DFT results

Formula	Space group	Functional	ΔE_mix vs. Fd-3m CdIn2O4 and Fd-3m CdAl2O4 [meV atom⁻¹]
rhombohedral In3AlCd2O8	R-3m	PBE	28.68
orthorhombic InAlCdO4	Imma	LDA	32.24